Calculated properties

r2SCAN on HSE06 geometries run on carbon (C) (Fd-3m), Hg_C center, charge +1, spin 3/2, about Td symmetry, nucleus: C with 4 C at 1.54 to 1.56 Å, 2.56 Å from the atom with the most spin, mean of 12 alike (remark: in a test radical the isotropic part was over 25% off the all-electron value) finished: isotropic ¹³C hyperfine coupling a = 3.86 MHz, axial ¹³C hyperfine coupling b (A∥ = a + 2b) = -0.38 MHz